Zr2TcCu (Fm-3m); r²SCAN; density: 8.14 g/cm³; energy above competing phases: 33 meV/atom; cohesive energy: 5.68 eV/atom; states at Fermi level: 0.75 per eV per atom
CsCl-type LaSb, ISPIN = 1; r²SCAN; density: 6.91 g/cm³; cohesive energy: 4.44 eV/atom; states at Fermi level: 0.455 per eV per atom; vs observed: LaSb (Fm-3m): cohesive energy = 913 kJ/mol, or 4.73 eV per atom (heats of formation)